Simulation summary

According to PBE+SOC, tetragonal ZrO2 has a mean electron effective mass of 0.78 m_e.

At the SCAN level, CrRuO3 (R3c) (remark: not the ground state) shows a mean electron effective mass of 1.78 m_e.

At the GGA-PBEsol level, Al2InGaO6 (R3) (-1.6% uniaxial strain along [11-20]) shows a mean electron effective mass of 0.31 m_e.

According to PBE+U, Ba2ZrTiO6 (P4/mmm) (at 16 GPa) has a mean electron effective mass of 0.57 m_e.